Computed values

Calculations on Cs2PdI6 in I4/mmm (+1% biaxial strain in the (001) plane) with MACE-MPA-0 (machine-learned potential) yield a mean atomic volume of 45.9 Å³ per atom.
Calculations on tetragonal HoOs<sub>2</sub>Sn<sub>2</sub> in I4/mmm (under 1 GPa) with r²SCAN yield a theoretical band-gap energy of 0.00 eV.